Simulation summary

At the r2SCAN level, YAgTe2 (space group P-421m) shows a K0 of 45 GPa. According to r²SCAN+rVV10, monoclinic BaLaThCuAu2Bi4 (space group No. 9) has a K0 of 68 GPa. According to r2SCAN, orthorhombic NaNbSiO5 (space group No. 62) has a K0 of 108 GPa. According to r2SCAN, La2LuTh4N7 (space group P1) has a K0 of 162 GPa. According to r2SCAN, tetragonal Mg3Ga9O16 (space group No. 115) has a K0 of 184 GPa. According to r2SCAN, monoclinic Au2SnS2 (space group No. 14) has a K0 of 12 GPa. According to r2SCAN, tetragonal Be2TeSe (space group No. 122) has a K0 of 68 GPa. At the r2SCAN level, trigonal Cu3GaAl2O6 (space group No. 164) shows a K0 of 184 GPa. At the r2SCAN level, monoclinic Pt6SbS11 (space group No. 10) shows a K0 of 43 GPa. At the r2SCAN level, Li2IrSi3 (space group P63/mmc) shows a K0 of 123 GPa. According to r²SCAN+rVV10, tetragonal Cu2MgGeTe4 (space group No. 121) has a K0 of 53 GPa. At the r2SCAN level, C14 TmOs2 shows a K0 of 235 GPa. According to r2SCAN, LiCa4InAs4 (space group P21) has a K0 of 44 GPa. At the r2SCAN level, cubic TaNbWMo (space group No. 216) shows a K0 of 241 GPa. At the r2SCAN level, monoclinic cobalt monogermanide (space group No. 12) shows a K0 of 169 GPa. At the PBEsol level, Sc4MgTiOs4 (space group P4/m) shows a K0 of 146 GPa. According to r2SCAN, trigonal PtAuInBi (space group No. 156) has a K0 of 99 GPa. According to r2SCAN, B2 MgTl (space group No. 221) has a K0 of 41 GPa. According to r²SCAN+U+rVV10, cubic Cs2CuSbCl6 (space group No. 225) has a K0 of 36 GPa. According to r²SCAN+rVV10, trigonal Nb3TeIBr3Cl3 (space group No. 164) has a K0 of 26 GPa. According to r2SCAN, trigonal Ba3C6F5 (space group No. 156) has a K0 of 91 GPa. According to r2SCAN, monoclinic sodium ditungstate (space group No. 4) has a K0 of 68 GPa. At the r2SCAN level, tetragonal Sc4Hf2TaWOs8 (space group No. 123) shows a K0 of 235 GPa. According to r²SCAN+D4, Sc2TiN2 (space group P-3m1) has a K0 of 147 GPa.